Computed values

Crystal, Space group, Theory, Result
orthorhombic Al2 Mg1 Sr2, Immm, r²SCAN, mean Bader basin volume (Sr) 23.3 Å³; mean Bader basin volume (Mg) 15.1 Å³; mean Bader basin volume (Al) 44.9 Å³
Mo5Cr4, I4/mmm, r²SCAN, mean Bader basin volume (Mo) 16.0 Å³; mean Bader basin volume (Cr) 12.6 Å³
Mg2Au2Al3, C2/m, r²SCAN, mean Bader basin volume (Mg) 6.6 Å³; mean Bader basin volume (Au) 37.4 Å³; mean Bader basin volume (Al) 12.9 Å³
orthorhombic Au2 Pd1 Zn4, Cmmm, r²SCAN, mean Bader basin volume (Pd) 18.3 Å³; mean Bader basin volume (Au) 20.9 Å³; mean Bader basin volume (Zn) 13.4 Å³
triclinic C16H16N2O5Zn, P-1, r2SCAN+rVV10, mean Bader basin volume (N) 13.7 Å³; mean Bader basin volume (H) 5.6 Å³; mean Bader basin volume (Zn) 10.5 Å³; mean Bader basin volume (C) 9.7 Å³; mean Bader basin volume (O) 17.6 Å³
tetragonal Ag2 La3 Mg5, P4/mbm, r²SCAN, mean Bader basin volume (La) 30.1 Å³; mean Bader basin volume (Mg) 18.3 Å³; mean Bader basin volume (Ag) 42.7 Å³
trigonal Fe2 Si3, P-3m1, r²SCAN, mean Bader basin volume (Fe) 11.5 Å³; mean Bader basin volume (Si) 11.7 Å³
monoclinic Al2 In3 Sr3, C2/m, r²SCAN, mean Bader basin volume (Sr) 22.2 Å³; mean Bader basin volume (In) 41.6 Å³; mean Bader basin volume (Al) 26.4 Å³
C6H7ClN2O3, P21/c, r2SCAN+rVV10, mean Bader basin volume (C) 9.2 Å³; mean Bader basin volume (H) 4.7 Å³; mean Bader basin volume (O) 14.8 Å³; mean Bader basin volume (N) 10.3 Å³; mean Bader basin volume (Cl) 34.1 Å³
monoclinic Al1 Ca2 Cu2, C2/c, r²SCAN, mean Bader basin volume (Ca) 15.0 Å³; mean Bader basin volume (Cu) 25.9 Å³; mean Bader basin volume (Al) 23.5 Å³
tetragonal Au1 Cu1 Nb1 Ti1, P4mm, r²SCAN, mean Bader basin volume (Ti) 10.7 Å³; mean Bader basin volume (Nb) 18.1 Å³; mean Bader basin volume (Cu) 13.6 Å³; mean Bader basin volume (Au) 21.1 Å³
tetragonal Br1 Hg2 I1, I4mm, r2SCAN+rVV10, mean Bader basin volume (Hg) 28.3 Å³; mean Bader basin volume (I) 39.9 Å³; mean Bader basin volume (Br) 34.0 Å³
triclinic Ba1 Cd2 O9 Si3, P-1, r²SCAN, mean Bader basin volume (Ba) 23.8 Å³; mean Bader basin volume (Cd) 14.6 Å³; mean Bader basin volume (Si) 2.8 Å³; mean Bader basin volume (O) 14.9 Å³
cubic N1 Ti3 Zr1, Pm-3m, r²SCAN, mean Bader basin volume (Zr) 21.9 Å³; mean Bader basin volume (Ti) 14.0 Å³; mean Bader basin volume (N) 12.3 Å³
rhombohedral Ba3 Co2 O8, R-3m, r2SCAN+U, mean Bader basin volume (Ba) 22.7 Å³; mean Bader basin volume (Co) 7.9 Å³; mean Bader basin volume (O) 14.5 Å³
monoclinic C1 Ca2 Mo2 Si2, C2/m, r²SCAN, mean Bader basin volume (Ca) 13.3 Å³; mean Bader basin volume (Mo) 18.1 Å³; mean Bader basin volume (Si) 24.1 Å³; mean Bader basin volume (C) 16.7 Å³